DFT results

Calculations on CaCoSi (P4/nmm) with DFT-r2SCAN yield a ⟨γ⟩_Wulff of 0.84 J/m2, a fraction of the Wulff shape covered by the predominant {hkl} family of 52 %, a flatness of the Wulff construction of 2.57, an elongation of the Wulff polyhedron of 1, a sphericity of the Wulff shape of 0.79 and a formation energy at a particle size of 5 nm of -0.331 eV/atom.

Calculations on RbMn7Ge2 (Cmcm, orthorhombic) with DFT-r2SCAN yield a ⟨γ⟩_Wulff of 0.59 J/m2, a fraction of the Wulff shape covered by the predominant {hkl} family of 53 %, an elongation of the Wulff polyhedron of 1.02 and a formation energy at a particle size of 5 nm of 0.071 eV/atom.

Calculations on Nb3VO10 (P-4) with DFT-r2SCAN yield a ⟨γ⟩_Wulff of 0.59 J/m2, a fraction of the Wulff shape covered by the predominant {hkl} family of 40 %, a flatness of the Wulff construction of 2.22, an elongation of the Wulff polyhedron of 1, a sphericity of the Wulff shape of 0.83 and a formation energy at a particle size of 5 nm of -2.693 eV/atom.

With DFT (LDA), we obtain for AlN (P42/mnm) a ⟨γ⟩_Wulff of 2.14 J/m2, a fraction of the Wulff shape covered by the predominant {hkl} family of 56 %, a flatness of the Wulff construction of 1, an elongation of the Wulff polyhedron of 1.44, a sphericity of the Wulff shape of 0.87 and a formation energy at a particle size of 5 nm of -1.467 eV/atom.

Calculations on TlAcTe2 (R-3m, rhombohedral) with r2SCAN+rVV10 yield a ⟨γ⟩_Wulff of 0.39 J/m2, a flatness of the Wulff construction of 1.61, an elongation of the Wulff polyhedron of 1, a sphericity of the Wulff shape of 0.85 and a formation energy at a particle size of 5 nm of -1.193 eV/atom.

Calculations on barium metaborate (BaB2O4) (Pbcn, orthorhombic) with DFT-r2SCAN yield a ⟨γ⟩_Wulff of 0.45 J/m2, a fraction of the Wulff shape covered by the predominant {hkl} family of 41 %, a flatness of the Wulff construction of 1.57, an elongation of the Wulff polyhedron of 1.54, a sphericity of the Wulff shape of 0.82 and a formation energy at a particle size of 5 nm of -2.826 eV/atom.

With r2SCAN+rVV10, we obtain for Be4AsPI2 (I-42m) (face: (0 0 1)) (remark: with most of the surface rearranged) a ⟨γ⟩_Wulff of 0.51 J/m2, a fraction of the Wulff shape covered by the predominant {hkl} family of 43 %, a flatness of the Wulff construction of 1.62, an elongation of the Wulff polyhedron of 1, a sphericity of the Wulff shape of 0.86 and a formation energy at a particle size of 5 nm of -0.205 eV/atom.

Calculations on ordered Nd2Te0.5Se2.5 (I-4, tetragonal) with r2SCAN+rVV10 yield a ⟨γ⟩_Wulff of 0.79 J/m2, a fraction of the Wulff shape covered by the predominant {hkl} family of 32 %, a flatness of the Wulff construction of 1.09, an elongation of the Wulff polyhedron of 1, a sphericity of the Wulff shape of 0.96 and a formation energy at a particle size of 5 nm of -1.957 eV/atom.

With DFT-r2SCAN, we obtain for NiRu2Os7Cu6Zn2H2 (P3m1, trigonal) a ⟨γ⟩_Wulff of 0.82 J/m2, a fraction of the Wulff shape covered by the predominant {hkl} family of 77 %, a flatness of the Wulff construction of 6.16, an elongation of the Wulff polyhedron of 1, a sphericity of the Wulff shape of 0.55 and a formation energy at a particle size of 5 nm of 0.171 eV/atom.

Calculations on Hf8Cd2Al2N5 (P3m1, trigonal) with DFT-r2SCAN yield a ⟨γ⟩_Wulff of 1.20 J/m2, a fraction of the Wulff shape covered by the predominant {hkl} family of 50 %, a flatness of the Wulff construction of 2.01, an elongation of the Wulff polyhedron of 1, a sphericity of the Wulff shape of 0.79 and a formation energy at a particle size of 5 nm of -1.061 eV/atom.

Calculations on CsKSc8Zr6N16 (P2/m, monoclinic) with DFT-r2SCAN yield a ⟨γ⟩_Wulff of 0.57 J/m2, a fraction of the Wulff shape covered by the predominant {hkl} family of 75 %, a flatness of the Wulff construction of 5.86, an elongation of the Wulff polyhedron of 1.56, a sphericity of the Wulff shape of 0.50 and a formation energy at a particle size of 5 nm of -1.781 eV/atom.

Calculations on Hf7TeO16 (P2_1, monoclinic) (face: (1 1 -4)) with DFT-r2SCAN yield a ⟨γ⟩_Wulff of 0.68 J/m2, a fraction of the Wulff shape covered by the predominant {hkl} family of 59 % and an elongation of the Wulff polyhedron of 1.03.

With r2SCAN+rVV10, we obtain for Cs2MnSe2 (Ibam, orthorhombic) a ⟨γ⟩_Wulff of 0.15 J/m2, a fraction of the Wulff shape covered by the predominant {hkl} family of 45 %, a flatness of the Wulff construction of 1.11, an elongation of the Wulff polyhedron of 3.69 and a formation energy at a particle size of 5 nm of -1.194 eV/atom.

With r2SCAN+rVV10, we obtain for NaSr5Ni6Ir2Zn2Si2 (P-3m1, trigonal) a ⟨γ⟩_Wulff of 0.61 J/m2, a fraction of the Wulff shape covered by the predominant {hkl} family of 64 %, a flatness of the Wulff construction of 3.42, an elongation of the Wulff polyhedron of 1, a sphericity of the Wulff shape of 0.71 and a formation energy at a particle size of 5 nm of -0.154 eV/atom.

With r2SCAN+rVV10, we obtain for CsHf16Si16Sb9Te7 (Cm) a ⟨γ⟩_Wulff of 0.42 J/m2, a fraction of the Wulff shape covered by the predominant {hkl} family of 76 %, a flatness of the Wulff construction of 6.76, an elongation of the Wulff polyhedron of 1, a sphericity of the Wulff shape of 0.54 and a formation energy at a particle size of 5 nm of -0.535 eV/atom.

Calculations on Cu2SiO3 (P6_3/m, hexagonal) with DFT-r2SCAN yield a ⟨γ⟩_Wulff of 0.27 J/m2, a flatness of the Wulff construction of 1, an elongation of the Wulff polyhedron of 3.16, a sphericity of the Wulff shape of 0.76 and a formation energy at a particle size of 5 nm of -1.570 eV/atom.

With DFT-r2SCAN, we obtain for Dy2O3 (R-3m) a ⟨γ⟩_Wulff of 0.82 J/m2, a fraction of the Wulff shape covered by the predominant {hkl} family of 71 % and an elongation of the Wulff polyhedron of 1.

With DFT-r2SCAN, we obtain for ScAuGe (P6_3mc, hexagonal) a ⟨γ⟩_Wulff of 1.33 J/m2, a fraction of the Wulff shape covered by the predominant {hkl} family of 40 %, a flatness of the Wulff construction of 1.12, an elongation of the Wulff polyhedron of 1, a sphericity of the Wulff shape of 0.97 and a formation energy at a particle size of 5 nm of -0.594 eV/atom.

Calculations on CsZn4SbTe3O16 (P-1) with DFT-PBEsol yield a ⟨γ⟩_Wulff of 0.39 J/m2, a fraction of the Wulff shape covered by the predominant {hkl} family of 40 %, a flatness of the Wulff construction of 1.4, an elongation of the Wulff polyhedron of 2.78, a sphericity of the Wulff shape of 0.76 and a formation energy at a particle size of 5 nm of -1.224 eV/atom.

With DFT-r2SCAN, we obtain for CsKCuPO4 (P212121) (remark: with most of the surface rearranged) a ⟨γ⟩_Wulff of 0.24 J/m2, a fraction of the Wulff shape covered by the predominant {hkl} family of 56 %, a flatness of the Wulff construction of 1.04, an elongation of the Wulff polyhedron of 1.22, a sphericity of the Wulff shape of 0.84 and a formation energy at a particle size of 5 nm of -1.981 eV/atom.

With r2SCAN+rVV10, we obtain for NaIn7Sb7 (P-3m1, trigonal) a ⟨γ⟩_Wulff of 0.36 J/m2, a fraction of the Wulff shape covered by the predominant {hkl} family of 46 %, a flatness of the Wulff construction of 1.49, an elongation of the Wulff polyhedron of 1, a sphericity of the Wulff shape of 0.84 and a formation energy at a particle size of 5 nm of -0.095 eV/atom.

With DFT-r2SCAN, we obtain for Zr3Ta6PbSnC7 (P3m1, trigonal) a ⟨γ⟩_Wulff of 0.73 J/m2, a fraction of the Wulff shape covered by the predominant {hkl} family of 77 %, a flatness of the Wulff construction of 6.58, an elongation of the Wulff polyhedron of 1, a sphericity of the Wulff shape of 0.53 and a formation energy at a particle size of 5 nm of -0.555 eV/atom.

Calculations on MnSb2O4 (P42/mbc) with r2SCAN+U yield a ⟨γ⟩_Wulff of 0.38 J/m2, a fraction of the Wulff shape covered by the predominant {hkl} family of 58 %, a flatness of the Wulff construction of 1, an elongation of the Wulff polyhedron of 2.03, a sphericity of the Wulff shape of 0.83 and a formation energy at a particle size of 5 nm of -1.615 eV/atom.

With DFT-r2SCAN, we obtain for LuYO2 (R-3m) a ⟨γ⟩_Wulff of 1.05 J/m2, a fraction of the Wulff shape covered by the predominant {hkl} family of 70 %, a flatness of the Wulff construction of 1, an elongation of the Wulff polyhedron of 1.32, a sphericity of the Wulff shape of 0.89 and a formation energy at a particle size of 5 nm of -3.005 eV/atom.

Calculations on LaBC7 (Cmcm, orthorhombic) with DFT-r2SCAN yield a ⟨γ⟩_Wulff of 1.25 J/m2, a fraction of the Wulff shape covered by the predominant {hkl} family of 43 %, a flatness of the Wulff construction of 2.95, an elongation of the Wulff polyhedron of 1.01, a sphericity of the Wulff shape of 0.77 and a formation energy at a particle size of 5 nm of 0.004 eV/atom.

Calculations on CaHg3O2 (C2/m, monoclinic) with DFT-r2SCAN yield a ⟨γ⟩_Wulff of 0.39 J/m2, a fraction of the Wulff shape covered by the predominant {hkl} family of 75 %, a flatness of the Wulff construction of 1.08 and a formation energy at a particle size of 5 nm of -1.142 eV/atom.

Calculations on B1 yttrium(III) nitride with r2SCAN+rVV10 yield a ⟨γ⟩_Wulff of 1.33 J/m2, a fraction of the Wulff shape covered by the predominant {hkl} family of 100 %, a flatness of the Wulff construction of 1, an elongation of the Wulff polyhedron of 1, a sphericity of the Wulff shape of 0.81 and a formation energy at a particle size of 5 nm of -1.855 eV/atom.

Calculations on Sc2Hf4GeSe12 (C2/m, monoclinic) (face: (1 3 2)) with DFT-r2SCAN yield a ⟨γ⟩_Wulff of 0.15 J/m2, a fraction of the Wulff shape covered by the predominant {hkl} family of 80 %, a flatness of the Wulff construction of 6.83, an elongation of the Wulff polyhedron of 1.3, a sphericity of the Wulff shape of 0.49 and a formation energy at a particle size of 5 nm of -1.430 eV/atom.

With r2SCAN+rVV10, we obtain for SrGe3 (R-3m, rhombohedral) a ⟨γ⟩_Wulff of 0.69 J/m2, a fraction of the Wulff shape covered by the predominant {hkl} family of 78 %, a flatness of the Wulff construction of 1, an elongation of the Wulff polyhedron of 1.06, a sphericity of the Wulff shape of 0.88 and a formation energy at a particle size of 5 nm of -0.264 eV/atom.

Calculations on orthorhombic perovskite calcium iridate with DFT-r2SCAN yield a ⟨γ⟩_Wulff of 1.45 J/m2, a fraction of the Wulff shape covered by the predominant {hkl} family of 30 %, a flatness of the Wulff construction of 1.11, an elongation of the Wulff polyhedron of 1.01, a sphericity of the Wulff shape of 0.95 and a formation energy at a particle size of 5 nm of -1.730 eV/atom.

Calculations on ordered Hf0.5Zr0.5O2 (P-1, triclinic) with DFT-r2SCAN yield a ⟨γ⟩_Wulff of 1.33 J/m2, a fraction of the Wulff shape covered by the predominant {hkl} family of 26 %, a flatness of the Wulff construction of 1.12, an elongation of the Wulff polyhedron of 1.08, a sphericity of the Wulff shape of 0.88 and a formation energy at a particle size of 5 nm of -3.640 eV/atom.

Calculations on Fe2GaTe (P6_3/mmc, hexagonal) with DFT-PBEsol yield a ⟨γ⟩_Wulff of 0.54 J/m2, a flatness of the Wulff construction of 1, an elongation of the Wulff polyhedron of 2.32, a sphericity of the Wulff shape of 0.85 and a formation energy at a particle size of 5 nm of 0.040 eV/atom.